monoclinic arsenic(III) selenide, point defect Y$_\text{As}$, site 4e (3 × Se, mean bond length 2.42 Å) by r2SCAN+rVV10 → nearest-neighbour Y–Se distance, charge state +2 2.83 Å, Y displacement from the ideal lattice site, charge state +2 1.23 Å, nearest-neighbour Y–Se distance, charge state 0 2.76 Å, Y displacement from the ideal lattice site, charge state 0 0.74 Å
2H-molybdenum(IV) selenide (space group P6$_3$/mmc, no. 194), point defect Y$_\text{Mo}$ by DD-RSH-CAM → nearest-neighbour Y–Se distance, charge state 0 2.70 Å, Y displacement from the ideal lattice site, charge state 0 0.00 Å, nearest-neighbour Y–Se distance, charge state -1 2.70 Å, Y displacement from the ideal lattice site, charge state -1 0.01 Å, nearest-neighbour Y–Se distance, charge state -2 2.69 Å, Y displacement from the ideal lattice site, charge state -2 0.03 Å